{"formula": "AlGa3O6", "sg": "Cm", "xc": "MACE-MPA-0+D3(BJ) (machine-learned potential)", "mixing energy relative to Ga2O3 and Al2O3 in the C2/m structure [meV/atom]": 0.084}